Calculated properties

| formula | case | functional | remark | ΔΔE_ads vs. clean surface (positive = weaker binding) [eV] |
|---|---|---|---|---|
| H2 adsorbed on Ru(0001) precovered with 1.9 dmpd per nm² | 1.59 nm² cell, dmpd: 2,4-dimethylpentadienyl | RPBE//rev-vdW-DF2 | the same calculation in rev-vdW-DF2 missed its lab check on clean surfaces; an adsorbed state may be short-lived; it may split as it lands; the clean surface's cell may differ in width | 0.31 |